Formula	Space group	Method	Remark	Result
SnCa2S3	P-3m1	r²SCAN	-	bulk modulus 60 GPa
AlAgSeS	I212121	r2SCAN shifted to the HSE06 gap	-	refractive index at 589 nm (along a) 2.47; refractive index at 589 nm (along b) 2.50; refractive index at 589 nm (along c) 2.44
AgZr2Ge2	P4/mbm	r²SCAN	-	plasma frequency 2.57 eV; rms Fermi velocity 4.08 ×10⁵ m/s; resistivity times mean free path 31.9 ×10⁻¹⁶ Ω m²; lowest plasma frequency 1.84 eV; highest plasma frequency 3.61 eV; resistivity times mean free path along best axis 16.6 ×10⁻¹⁶ Ω m²
NpAg2Sr2S5	C2/m	r²SCAN	-	nearest neighbours (Ag–S) 2.52 Å; nearest neighbours (Np–S) 2.66 Å; nearest neighbours (Sr–S) 3.01 Å
NbFeB2	Pnma	r²SCAN	metallic, and in good metals electrons carry most of the heat	bulk over shear modulus 1.37; longitudinal sound speed 8.36 km/s; transverse sound speed 5.09 km/s; mean sound speed 5.62 km/s; Debye temperature 782 K; minimum lattice thermal conductivity 2.3 W/(m K)
C4H3CuI2N2	P21/c	r2SCAN+rVV10	-	electrons per atom (filled shells, Cu 3d) 9.7; band centre from the valence band top (filled shells, Cu 3d) -1.24 eV; electrons per atom (filled shells, C 2p) 2.3; band centre from the valence band top (filled shells, C 2p) -6.42 eV; electrons per atom (filled shells, N 2p) 3.2; band centre from the valence band top (filled shells, N 2p) -6.17 eV
Rh2La2GeSi	P4mm	r²SCAN	-	field gradient Vzz (Si) -0.50 ×10²¹ V/m²; field gradient's asymmetry (Si) 0.00
NaLi2YCl6	R3	HSE06	-	calculated least direct gap 6.69 eV; calculated band gap with spin-orbit coupling 6.58 eV
MoCrO4Cl	C2/m	r2SCAN+U	-	electron density of states mass 8.4 m_e; effective density of conduction states at 300 K 6.1e+20 per cm³; distance to the next conduction band of its spin 0.03 eV; hole mass 10 m_e; hole density of states mass 8.6 m_e; effective density of valence states at 300 K 6.3e+20 per cm³
Y3RuCu2	P4/mmm	r²SCAN	-	absorption of a small sphere in water (400 to 700 nm) 24 μm²/μm³; absorption of a small sphere in water (700 to 1350 nm) 7.3 μm²/μm³
ordered CdTe0.75Se0.25	R3m	r2SCAN + spin-orbit coupling	-	valence spin splitting 0.00 meV; conduction spin splitting 0.00 meV; conduction spin splitting coefficient α 0.29 eV Å
Ti2NbMo2	R-3m	r²SCAN	-	states at the Fermi level per eV per atom of its element (Ti 3d) 1.29; states at the Fermi level per eV per atom of its element (Nb 4d) 0.66; states at the Fermi level per eV per atom of its element (Mo 4d) 0.70
Al4Ni15Co	P4/mmm	r²SCAN	-	field gradient Vzz (Co) -3.83 ×10²¹ V/m²; field gradient's asymmetry (Co) 0.00; quadrupole coupling size (Co) 38.9 MHz; highest NQR line (Co) 8.34 MHz
BaNi2Ga	P63/mmc	r²SCAN	-	absorption of a small sphere in water (400 to 700 nm) 22 μm²/μm³; absorption of a small sphere in water (700 to 1350 nm) 7.2 μm²/μm³
RhPd3Se8	R-3m	r2SCAN+rVV10	-	absorption of a small sphere in water (400 to 700 nm) 15 μm²/μm³; absorption of a small sphere in water (700 to 1350 nm) 4.8 μm²/μm³
Ga2Pt9Mn	P4/mmm	r²SCAN	-	elastic constant (C11) 307 GPa; elastic constant (C12) 201 GPa; elastic constant (C13) 196 GPa; elastic constant (C33) 310 GPa; elastic constant (C44) 91.7 GPa; elastic constant (C66) 99.2 GPa